Q: What does DFT-r2SCAN give for orthorhombic Cu₂SnS₃ (Imm2) (-1% biaxial strain in the (001) plane)?
A: The longest S–neighbour distance in the first coordination sphere is 2.508 angstrom and the εzz (z normal to the (001) plane) is 1.251 %.

Task: estimate the DFT-r2SCAN result for orthorhombic ordered CsLaZn₀.₅Cd₀.₅Se₃ (Amm2).
Answer: lowest zone-center optical phonon frequency (negative if imaginary) 29.50 cm^-1, average ε∞ 4.797 and long-wavelength index of refraction (isotropic average) 2.190

Task: estimate the PET-OMat-S (machine-learned potential) result for cubic ReCu₄In (F4̄3m).
Answer: mean atomic volume 13.7 Å^3/atom

Task: estimate the DFT-HSE06 result for MgNi5 (Cmmm).
Answer: theoretical energy gap 0.00 eV

Q: What does DFT-r2SCAN give for monoclinic Fe₂CoNi₅ (P2/m)?
A: The total magnetic moment per atom is 1.39 μB/atom.

Task: estimate the DFT-PBEsol result for cubic HfMoCo₄ (F4̄3m).
Answer: theoretical energy gap 0.00 eV

Task: estimate the rVV10 result for trigonal TeAsBr (P3m1).
Answer: C13 19.27 GPa, C33 39.48 GPa, C44 15.75 GPa and Poisson's ratio νH in the Hill approximation 0.266

Task: estimate the MACE-MPA-0 (machine-learned potential) result for trigonal TiNb₃C₂P₂ (P3m1).
Answer: K0 231 GPa

Task: estimate the DFT-r2SCAN result for A15 Cr₃Si.
Answer: formation energy from the elements -0.15 eV per atom
In experiments on it, the formation enthalpy is -30 kcal/mol (298 K).

Task: estimate the RS-DDH result for alpha-Ga₂O₃ (+1.5% uniaxial strain along [1-100]).
Answer: theoretical minimum direct band gap 5.485 eV
In experiments on unstrained Ga2O3 (α (corundum), R-3c), the smallest direct gap is 5.3 eV.

Q: What does SevenNet-0+D3(BJ) (machine-learned potential) give for trigonal ordered Cd₁.₅Hg₀.₅BeTe₃ (P3m1)?
A: The mean atomic volume is 29.8 Å^3/atom.

Task: estimate the HSEsol result for tetragonal VP (I4₁md).
Answer: theoretical energy gap 0.00 eV